Task: estimate the DFT-r2SCAN result for Ca3LaFe4O12 [Cm].
Answer: formation energy -2.41 eV per atom

Task: estimate the DFT-r2SCAN result for IF [C2/c].
Answer: formation energy -0.72 eV per atom